Formula & Space group & System & Functional & Result \\
\hline
rhombohedral Au$_2$AgZn & R$\bar{3}$m, no. 166 & - & PBEsol & formation energy -0.10 eV atom⁻¹ \\
In3AlSb2As2 & C2 & at 1 GPa & HSE06 & unit cell dimension a 13.75 Å; lattice parameter b 6.194 Å; unit-cell parameter c 6.187 Å; density 5.378 g/cc; mean nearest-neighbor separation 2.580 Å; shortest As–neighbor distance in the first coordination shell 2.468 Å \\